Computed values

compound & symmetry & system & method & energy relative to the unstrained cell [meV/atom] & mean in-plane stress, positive in tension [GPa] \\
\hline
monoclinic PtAgCu₂ intermetallic & P2/m & (001) in-plane biaxial strain of +1% & EAM (force field) & 2.022 & 2.321 \\